Compound; Space group; System; Functional; Remark; Result
InAlN2; P3m1; +1% biaxial strain in the (0001) plane; PET-OMat-S (machine-learned potential); -; "energy relative to the unstrained cell 2.473 meV/atom; mean in-plane stress, positive in tension 2.950 GPa"
Ge2HfN4; Cc, monoclinic; +1% biaxial strain in the (100) plane; SevenNet-0 (machine-learned potential); -; "energy relative to the unstrained cell 2.241 meV/atom; mean in-plane stress, positive in tension 2.925 GPa"
In3PSb2; I4/mmm; +1.6% uniaxial strain along [100], other dimensions held; SevenNet-0 (machine-learned potential); -; "energy relative to the unstrained cell 1.481 meV/atom; uniaxial stress, positive in tension 1.081 GPa"
ordered CdSe0.5Te0.5; R3m, rhombohedral; -1.5% biaxial strain in the (0001) plane; r2SCAN+D4; -; "energy relative to the unstrained cell 3.592 meV/atom; mean in-plane stress, positive in tension -1.198 GPa"
AuSbS2; P4mm, tetragonal; +2.4% uniaxial strain along [110], other dimensions held; PBE+D3(BJ); doubtful; energy relative to the unstrained cell 5.993 meV/atom
ordered HfS0.5Se1.5; P-3m1, trigonal; +2% biaxial strain in the (0001) plane, other dimensions held; CHGNet 0.3.0+D3(BJ) (machine-learned potential); -; "energy relative to the unstrained cell 4.368 meV/atom; mean in-plane stress, positive in tension 1.537 GPa"
Bi2SSeTe; R3m, rhombohedral; -0.5% biaxial strain in the (0001) plane; SevenNet-l3i5+D3(BJ) (machine-learned potential); -; "energy relative to the unstrained cell 0.278 meV/atom; mean in-plane stress, positive in tension -0.308 GPa"
GeSc2Se2Te2; I-4m2, tetragonal; -1.6% biaxial strain in the (001) plane; PBE; -; "energy relative to the unstrained cell 7.074 meV/atom; mean in-plane stress, positive in tension -2.557 GPa"
GaAlAs2; C222; +3% biaxial strain in the (010) plane; GFN1-xTB (tight binding); -; "energy relative to the unstrained cell 9.517 meV/atom; mean in-plane stress, positive in tension 2.122 GPa"
Sb2SSeTe; R3m; +0.75% biaxial strain in the (0001) plane; PET-MAD-S 1.6+D3(BJ) (machine-learned potential); -; "energy relative to the unstrained cell 0.682 meV/atom; mean in-plane stress, positive in tension 0.541 GPa"
ordered Ga0.75Al0.25P; R3m, rhombohedral; +2.4% biaxial strain in the (0001) plane; SevenNet-0 (machine-learned potential); -; "energy relative to the unstrained cell 9.578 meV/atom; mean in-plane stress, positive in tension 3.068 GPa"
Cd3In2SnO8; Cm, monoclinic; +0.8% biaxial strain in the (010) plane; SevenNet-l3i5+D3(BJ) (machine-learned potential); -; "energy relative to the unstrained cell 0.754 meV/atom; mean in-plane stress, positive in tension 1.006 GPa"
BaFeO3; Pm-3m, cubic; +0.75% shear strain between [001] and [110]; MACE-MPA-0 (machine-learned potential); -; "energy relative to the unstrained cell 0.186 meV/atom; shear stress 0.608 GPa"
Ce2SrPbO6; R3; -2% biaxial strain in the (11-20) plane; MACE-MPA-0 (machine-learned potential); -; "energy relative to the unstrained cell 5.428 meV/atom; mean in-plane stress, positive in tension -2.668 GPa"
InAlP2; P-4m2; +0.8% biaxial strain in the (001) plane; PBE; -; "energy relative to the unstrained cell 0.866 meV/atom; mean in-plane stress, positive in tension 0.822 GPa"
YSc6InN8; Pmm2; +1.5% biaxial strain in the (001) plane, other dimensions held; MACE-MPA-0 (machine-learned potential); -; "energy relative to the unstrained cell 7.695 meV/atom; mean in-plane stress, positive in tension 6.631 GPa"
InGaSeTe; Ima2, orthorhombic; -3.6% biaxial strain in the (001) plane, other dimensions held; PET-OMat-S (machine-learned potential); -; "energy relative to the unstrained cell 15.38 meV/atom; mean in-plane stress, positive in tension -2.599 GPa"
Al5InN4As2; Cm, monoclinic; -2.4% uniaxial strain along [001]; PET-MAD-S 1.6 (machine-learned potential); -; "energy relative to the unstrained cell 3.931 meV/atom; uniaxial stress, positive in tension -3.548 GPa"
GeTi3O8; R3m; +2.4% biaxial strain in the (0001) plane; PBEsol; -; "energy relative to the unstrained cell 9.423 meV/atom; mean in-plane stress, positive in tension 2.843 GPa"
HfZrTi2O8; P422, tetragonal; -3% uniaxial strain along [110]; r2SCAN; -; "energy relative to the unstrained cell 6.024 meV/atom; uniaxial stress, positive in tension -5.994 GPa"
CdZnW2O8; P2; +3% biaxial strain in the (100) plane; PET-OMat-S (machine-learned potential); -; "energy relative to the unstrained cell 13.12 meV/atom; mean in-plane stress, positive in tension 5.528 GPa"
WTiO4; Cmmm; +2% biaxial strain in the (010) plane, other dimensions held; r2SCAN; doubtful: it includes the strain energy of another functional's geometry; energy relative to the unstrained cell 32.15 meV/atom
stishovite (SiO2); P42/mnm, tetragonal; -3.6% uniaxial strain along [110], other dimensions held; BKS (force field); -; "energy relative to the unstrained cell 25.10 meV/atom; uniaxial stress, positive in tension -30.96 GPa"
L12 Ag3In; -; +3% uniaxial strain along [001]; MACE-MPA-0 (machine-learned potential); -; "energy relative to the unstrained cell 1.755 meV/atom; uniaxial stress, positive in tension 1.042 GPa"
ordered RuGe0.75Si0.25; R3, rhombohedral; -2% biaxial strain in the (0001) plane; PET-OMat-S+D3(BJ) (machine-learned potential); -; "energy relative to the unstrained cell 13.77 meV/atom; mean in-plane stress, positive in tension -8.101 GPa"
Ca2FeMoO6; P21/c; -1.5% biaxial strain in the (010) plane; PET-MAD-S 1.6 (machine-learned potential); -; "energy relative to the unstrained cell 4.723 meV/atom; mean in-plane stress, positive in tension -4.774 GPa"
wurtzite Si0.5Ge0.5; P63mc, hexagonal; -1.2% biaxial strain in the (11-20) plane; PBEsol; -; "energy relative to the unstrained cell 3.771 meV/atom; mean in-plane stress, positive in tension -2.349 GPa"
ordered Ta0.5Nb0.5N; P3m1, trigonal; +2% uniaxial strain along [11-20]; PET-MAD-S 1.6 (machine-learned potential); -; "energy relative to the unstrained cell 5.390 meV/atom; uniaxial stress, positive in tension 7.920 GPa"
AlVSe4; I-4, tetragonal; +2.4% biaxial strain in the (001) plane, other dimensions held; PET-OMAD-S+D3(BJ) (machine-learned potential); -; "energy relative to the unstrained cell 4.531 meV/atom; mean in-plane stress, positive in tension 1.179 GPa"
ordered Mo0.5W0.5O3; P4mm, tetragonal; +0.75% biaxial strain in the (001) plane; LAK; -; "energy relative to the unstrained cell 1.904 meV/atom; mean in-plane stress, positive in tension 2.876 GPa"
KLaTi2O6; Amm2, orthorhombic; +3% uniaxial strain along [100]; PBEsol; -; "energy relative to the unstrained cell 8.064 meV/atom; uniaxial stress, positive in tension 7.165 GPa"
GeSi4C4Sn; P3m1, trigonal; -1.6% biaxial strain in the (11-20) plane; SevenNet-0 (machine-learned potential); -; "energy relative to the unstrained cell 5.859 meV/atom; mean in-plane stress, positive in tension -4.430 GPa"